Computed values

formula & space group & system & theory & remark & net spin moment of the cell [μB] & largest spin moment on one atom [μB] \\
\hline
tetragonal ordered Ge$_{0.5}$Si$_{0.5}$O$_2$ & P-42$_1$m & N at the O position (N$_{O}$) (next to 2 Ge and 1 Si), doped with 12.5% nitrogen & revTPSS & - & 1 & 0.558 \\
2-manganese tetraphosphide & - & Pb at the P position (Pb$_{P}$) (site 1 of 4), 1 of 24 replaced & PBE & - & 0.922 & 0.247 \\
alpha-quartz silica & P3$_1$21 & neutral Cu in an interstitial position (Cu$_{i}$), 27-atom simulation cell & PBE & - & 0.926 & 0.233 \\
GeSi3O8 & C2 & Al substituting for Si (site 1 of 2), 1 in 6 & PBEsol & - & 1 & 0.126 \\
trigonal InGa$_3$Al$_2$N$_6$ & P3m1 & neutral Ga vacancy (V$_{Ga}$) (site 2 of 3), 36-atom simulation cell & PBE & - & 3.005 & 0.496 \\
Sb3AsSe3 & R3m & S substituting for As, 1 in 4 & r2SCAN & - & 0.999 & 0.138 \\
hexagonal ordered In$_{0.5}$Ga$_{0.5}$S & P-6m2 & Cd at the In position (Cd$_{In}$), 1 of 8 replaced & PBE+D3(BJ) & doubtful & 0.182 & 0.014 \\
Ta2O5 & Pbam & Hf substituting for Ta, 1 in 8 & PBEsol+U & doubtful: the moment doesn't fit the electron count, so bands are partly filled on this k-mesh & 0.554 & 0.122 \\